Simulation summary

Formula & Symmetry & Case & Functional & net spin moment [μB/atom] \\
\hline
O₄UY & P4/mmm, no. 123 & (001) plane strained biaxially by +2.4%, remaining dimensions unchanged & GGA-PBEsol & 0.17 \\
AlCa₂IrO₆ & C2/m, no. 12 & lattice parameters set to Ca₂IrGaO₆ values & r²SCAN+rVV10 & 0.20 \\
Co₇In & Fm-3m, no. 225 & pressurized to 7.5 GPa & r²SCAN & 1.45 \\
Ni₇Pd₂ & P-62m, no. 189 & - & PBEsol+SOC & 0.58 \\